First-principles data

When the elementary step Ir(CH₂CHCH₂)(CO)₃* + O* → Ir(CH₂CHCH)(CO)₃* + OH* on Ir(211) is calculated with harmonic transition-state theory on RPBE//rev-vdW-DF2 (remark: the barrier may be far too high, as the path may not begin at the reactant's lowest pose; further bonds break past the saddle), the log10 of the forward rate constant in s⁻¹ at 200 °C, per site at unit coverages is -9.1, the log10 of the forward rate constant in s⁻¹ at 300 °C, per site at unit coverages is -5.2, the log10 of the forward rate constant in s⁻¹ at 400 °C, per site at unit coverages is -2.5 and the log10 of the site-normalized backward rate constant in s⁻¹ at unit coverages, 300 °C is -12.3.
When the gas-phase dissociative ionization e⁻ + InMe(NCO) → InMe⁺ + NCO + 2 e⁻ is calculated with PBE0-D3(BJ)//ωB97X-D3(BJ) (remark: not checked against measurements), the thermochemical threshold at 0 K is 9.94 eV.
When Cu₃Al (space group No. 59) (0.2 at.% excess Cu, with the a axis shorter than b) is calculated with PBEsol + transition-state theory with r2SCAN vibrations (remark: the same calculation in r2SCAN missed its lab check on diffusion in compounds; leaves out a mechanism that could be faster; a lower path may exist), the E_a of the formula-unit net-transport diffusivity (not tracer) at 300 °C, ∥ a is 2.54 eV, the lg(D_∥a/(cm²/s)) for net, non-tracer transport of complete formula units, T = 100 °C is -32.1, the lg(D_∥a/(cm²/s)) for net, non-tracer transport of complete formula units, T = 300 °C is -21.5 and the lg(D_∥a/(cm²/s)) for net, non-tracer transport of complete formula units, T = 400 °C is -18.1.
When the aqueous equilibrium [TaO(OH)4(H2O)]⁻ + C2H4O2 ⇌ [Ta(C2H3O2)(OH)5]⁻ + H2O (ligand, in any protonation state: acetate) is calculated with r2SCAN-D4/SMD//B3LYP-D4 with no outer waters (remark: not checked against measurements, and ωB97M-V/SMD's mean absolute error on binding constants is 8.1 log units), the common logarithm of the reaction equilibrium constant at 25 °C is 4.9.